CdZn<sub>2</sub>Te<sub>3</sub> (space group Cc), mercury substituting for cadmium (Hg<sub>Cd</sub>), 1 out of 6 | r²SCAN+D3(BJ)-ATM | theoretical widest gap near the Fermi level 1.390 eV | theoretical gap between filled and empty levels 1.390 eV
Cd3Zn5Te8 (space group Pmm2), I substituting for Te (site 5 of 6), 1 in 16 | HSE06 hybrid DFT | theoretical widest gap near the Fermi level 1.716 eV | theoretical gap between filled and empty levels 0.000 eV